Calculations on Fe2Co2Ni3Pd3 (space group Pc) ((2+2) SL) with SevenNet-l3i5 (machine-learned potential) yield a B0 of 153 GPa.

With PET-OMat-S (machine-learned potential), we obtain for MnFeCo (space group Cmmm) ((1+1) SL) a B0 of 165 GPa.

Calculations on Ga4Se4TeS (space group Imm2) ((1+1) SL) with DFT (PBEsol) yield a B0 of 25 GPa.

With PET-OMAD-S (machine-learned potential), we obtain for MgZr2In (space group P4/mmm) a B0 of 82 GPa.

With DFT (PBEsol), we obtain for Co2PtAl3 (space group P4/mmm) a B0 of 198 GPa.

Calculations on KNaCu2Se2 (space group P-3m1) with optB88-vdW yield a B0 of 41 GPa.

With PET-MAD-S 1.6 (machine-learned potential), we obtain for YOs2 (space group Fd-3m) a B0 of 173 GPa.

With PET-OMat-S (machine-learned potential), we obtain for Cu2TlInSe4 (space group I-4) ((1+1) SL) a B0 of 50 GPa.

With DFT (PBEsol), we obtain for Zr2CN (space group Pmmn) ((2+2) SL) a B0 of 252 GPa.

Calculations on Ta2NbW3 (space group R-3m) with DFT (PBEsol) yield a B0 of 251 GPa.

Calculations on La2CoNiCu2Si4 (space group P21/m) (2 + 2 superlattice) with PET-OMat-S (machine-learned potential) yield a B0 of 112 GPa.

With SevenNet-l3i5 (machine-learned potential), we obtain for Au4TiCu (space group Amm2) ((1+1) SL) a B0 of 127 GPa.

Calculations on ScInNb2O8 (space group P2_1) ((2+2) SL) with SevenNet-0 (machine-learned potential) yield a B0 of 149 GPa.

Calculations on NbCrB3 (space group C2/m) ((2+2) SL) with SevenNet-l3i5 (machine-learned potential) yield a B0 of 285 GPa.

Calculations on LaLuO3 (lanthanum lutetium oxide) (space group P2/m) ((1+1) SL) with DFT (PBEsol) yield a B0 of 133 GPa.

Calculations on Pd2AuZn (space group P4/mmm) with DFT (PBEsol) yield a B0 of 174 GPa.

With PET-OMat-S (machine-learned potential), we obtain for La2PdPtGa2N2 (space group P2_1/m) ((2+2) SL) a B0 of 113 GPa.

With DFT (r2SCAN), we obtain for ordered InSb0.5As0.5 (space group P4/mmm) ((3+3) SL) a B0 of 61 GPa.

With PET-OMat-S (machine-learned potential), we obtain for CuRuAl2 (space group P4/mmm) ((1+1) SL) a B0 of 154 GPa.

With MACE-MPA-0 (machine-learned potential), we obtain for NaLiTiCrSe4 (space group P2/m) ((1+1) SL) a B0 of 47 GPa.

With hybrid DFT (HSE06), we obtain for LaAgIn3 (space group I4mm) a B0 of 63 GPa.

Calculations on Ir4In3Pb3 (space group P2/m) ((1+1) SL) with PET-OMAD-S (machine-learned potential) yield a B0 of 126 GPa.

Calculations on OsRuN4 (space group Pmn2_1) ((2+2) SL) with PET-OMat-S (machine-learned potential) yield a B0 of 311 GPa.

Calculations on InGaP2 (space group P3m1) (1 + 1 superlattice) with hybrid DFT (HSE06) yield a B0 of 80 GPa.

With CHGNet 0.3.0 (machine-learned potential), we obtain for wurtzite magnesium sulfide (space group P6_3mc) a B0 of 42 GPa. As measured, MgS (Fm-3m) has a bulk modulus of 78.9 GPa.

Calculations on ZrVPt4Ga2 (space group P-6m2) ((1+1) SL) with DFT (r2SCAN) yield a B0 of 202 GPa.

With hybrid DFT (HSE06), we obtain for Zr2PdAuGa2 (space group P-6m2) ((1+1) SL) a B0 of 135 GPa.

With MACE-MPA-0 (machine-learned potential), we obtain for Ti2CrCo (space group P4/mmm) a B0 of 169 GPa.

Calculations on Ga2B2P3Sb (space group P3m1) with MACE-MPA-0 (machine-learned potential) yield a B0 of 33 GPa.

Calculations on Pt2Al (space group I4/mmm) with optPBE-vdW yield a B0 of 192 GPa.

With MACE-MPA-0 (machine-learned potential), we obtain for MoIrCo2 (space group Amm2) a B0 of 264 GPa.

With SevenNet-l3i5 (machine-learned potential), we obtain for CdSc2O (space group R-3m) (remark: doubtful: it relaxed to a cell whose proportions differ from the given one's by over 8%) a B0 of 149 GPa.